{"compound": "ScInGe2Sb2Te8", "space_group": "R3m", "method": "rev-vdW-DF2", "remark": "doubtful: the cell and its end members may not have kept one structure", "energy of mixing ΔE_mix (reference states: ScGeSbTe4 and InGeSbTe4, both in space group R3m) [meV per atom]": 1.695}